| compound | symmetry | system | method | remark | result |
|---|---|---|---|---|---|
| Si0.5Ge0.5(100)-(2×1):H with one H per dimer atom | - | surface Si atom (bonded to Si and 2 Ge, and to Ti of the adsorbate; 0.1 Å above the adsorbate-free surface's top heavy atom) beside the adsorbed product of the step Si-H* + Ti(NMe2)4 → Si-Ti(NMe2)3* + HNMe2, at a coverage of 0.82/nm² | r2SCAN ΔSCF on r2SCAN+rVV10 geometries | its lab check passed, but had no case like this; one random arrangement of the alloy; the product may have lower forms | Si 2p3/2 binding energy (referenced to the vacuum level of the adsorbate-free surface, calibrated to one measured line) 103.54 eV; Si 2p3/2 core-level shift with respect to the substrate line -0.41 eV; initial-state contribution to the Si 2p3/2 core-level shift relative to the substrate peak -0.42 eV; final-state relaxation term in BE(Si 2p3/2) − BE(substrate Si 2p3/2) 0.01 eV |
| silver | No. 225 | substitutional Sb on the Ag site at the 1/2⟨110⟩ edge dislocation, 1/2⟨110⟩(111) slip system, dislocation line along ⟨112⟩, one defect every 9.9 Å along the dislocation | PBEsol | - | dNN(Sb) at the dislocation core 2.84 Å; q_Löwdin(Sb) at the dislocation core -0.72 e; distance r from the core center, most stable site 4.8 Å; excess Voronoi volume of its most stable site in the clean dislocation core 5.6 % |
| Ta4N5 | I4/m | Ga on N's site, the lowest of the inequivalent sites | r2SCAN | - | Bader charge on Ga 0.84 e; Ga site moment, m(Ga) 0 μ_B; relaxation volume 3.7 Å3; d_min(Ga-N) 2.13 Å; d_min(Ga-Ta) 2.67 Å |
| O_i in a-Ga-Zn-O (Ga:Zn = 1:2) | - | averaged over sites | HSE06 | a learned potential made the glass; not checked against measurements; it may sooner change its charge at some sites; a lower hop is often missed | lowest single-hop barrier (charge -2, the spare oxide ion moves on) 0.84 eV |
| m-HfO2 in P21/c co-substituted on the anion sublattice by N (3.12%) and F (3.12%) | - | variable-cell relaxation to zero stress, Hf32O60N2F2 supercell | r2SCAN+rVV10 | not checked against measurements | relative energy with respect to the ferroelectric Pca2_1 phase -51.4 meV per formula unit |
| cassiterite (tin dioxide) | - | Be_i migration, path: the lowest for long-range travel along one line, charge +2 | HSE06 | not checked against measurements | migration barrier Em 0.77 eV; ΔVm (> 0 if the migration barrier rises under compression) 0.6 Å3; strain derivative of the migration barrier for biaxial strain in the (001) plane (tensile positive) -48 meV/%; (∂Em/∂ε)_min over orientations, uniaxial stress along [100], tension positive -23 meV/%; largest (most positive) strain coefficient of the migration energy among orientations, under uniaxial tension along [100] 3 meV/% |
| amorphous Ga-Zn oxide (Ga:Zn = 2:1) | - | Ga atom (bonded to 4 O; 3.97 Å from the defect) at interstitial H (charge -1; as H on metal; nearest metals Zn at 1.7 Å, Ga at 1.7 Å, Ga at 3.2 Å, Ga at 3.3 Å and Ga at 3.4 Å) | r2SCAN | such values missed their lab check; a learned potential made the glass; usually not the lowest form at this charge; includes a lasting rearrangement of the glass | ⁷¹Ga C_Q 23.9 MHz; EFG asymmetry parameter η 0.47 |
| amorphous phase of In-Ga-Zn-O with 1:2:1 cation stoichiometry | - | O atom (neighbours Ga at 1.85 Å (which has 4 O), Ga at 1.92 Å (5 O), In at 2.06 Å (4 O)), pristine, quenched model 6, 1 eV broadening, energies calibrated against the measured ZnO peak | r2SCAN with half a core hole | not checked against measurements; a learned potential made the glass | O K-edge absorption cross section at the 1st of 4 peaks 1.01 Mb; cross section at the 2nd of 4 maxima in the O K-edge NEXAFS 1.28 Mb; O K-edge absorption cross section at the 3rd of 4 peaks 0.68 Mb; oxygen K-edge X-ray absorption cross section at peak 4 of 4 0.47 Mb |
| interstitial boron at the coincidence interface joining Si-terminated NiSi2(111) and Ta-terminated WC-type TaN(0001) | - | solute coverage 1 atom per 0.88 nm², 7:12 coincidence cell, 10.9° rotation, TaN strained -1% and -1% | RPBE | the same calculation in r2SCAN missed its lab check; an idealized interface, with no sites tried inside the TaN; the fracture surfaces are metastable; the conductor would break within itself first; a host atom has crossed to the other face | Δ(2γ_int) per solute atom in the Rice-Wang model, solute on the NiSi2 fracture surface (negative = embrittling) 0.47 eV |
| C | Fd-3m | B on C's site next to a vacancy of C, net spin 1 μB at charge -2 and 0 μB at charge -3 | r2SCAN | the pair isn't bound at some charges; an unsure charge correction; one charge would lose its carrier to a band; the carrier changes its orbital on the way; such barriers missed their lab check, and real ones can be far lower | Marcus activation energy for electron capture by the defect in charge state -2 0.23 eV |
| splitting of chemisorbed CH3C(CH2)NH2 into adsorbed CH2C(CH2)NH2 and a hydrogen adatom on Al-terminated NiAl(100) | - | - | rev-vdW-DF2 | a much lower path may exist | breaking C-H bond distance at the TS 1.40 Å; abs(ν_imag) at the TS, rigid slab 892 cm^-1; total net Bader charge of the adsorbed species in the TS geometry -1.08 e; ZPE correction to the forward barrier -0.16 eV |
| alpha-quartz silica | No. 154 | carbon on the oxygen site neighboring germanium on the silicon site, lowest-energy configuration for each charge state | DD-r2SCAN | not checked against measurements | V_rel (q = -1, EF = VBM) 13.5 Å3; relaxation volume in charge state -1 with the Fermi level at the conduction band minimum -7.2 Å3 |
| amorphous indium gallium oxide with an atomic In:Ga ratio of 1:5 | - | O atom (bonded to 1 In and 2 Ga at 1.81 to 2.08 Å), melt-quench model no. 7, without defects | LAK on r2SCAN geometries | such values missed their lab check; a learned potential made the glass | electric quadrupole coupling constant C_Q of the O-17 nucleus 5.31 MHz |
| Mo(PF3)6* → Mo(PF3)5* + PF3* on Mo(110) precovered with 4.6 H atoms/nm² | - | surface cell area 1.75 nm² | r2SCAN+rVV10//rev-vdW-DF2 | the same calculation in rev-vdW-DF2 missed its lab check on clean surfaces' barriers; a ligand is bound by another atom than usual; only an estimate, as no saddle converged | activation energy from the adsorbed reactant 0.20 eV |
| α-gallium nitride | - | manganese on the gallium site neighboring sulfur on the nitrogen site, charge +1, spin 2, about Cs symmetry, nucleus: N with 4 Ga at 1.96 to 1.98 Å, 2.75 Å from the atom with the most spin | HSE06 | - | p contribution to the site's PAW-sphere spin magnetisation 0.013 electrons |
| aqueous oxidation of the Ge-Ge bond of Ge(OGeH3)3-GeH3 (a cluster model of germanium under its native oxide) by H2O2 | - | 3 additional explicit water molecules, 1 M etchant, stepwise oxidation | ωB97M-V/C-PCM//B3LYP-D4 | this method missed its lab check | free energy of the pre-reaction complex with respect to the isolated reactants at 25 °C 30.3 kJ/mol; ΔG(INT) vs. separated reactants (adduct, 25 °C) 80.4 kJ/mol; second transition-state free energy at 25 °C for germanium–oxygen bond formation with hydrogen transfer and cleavage of the Ge–Ge and O–O bonds, referenced to infinitely separated reactants 120.9 kJ/mol; free energy of the product complex with respect to the isolated reactants at 25 °C -345.3 kJ/mol |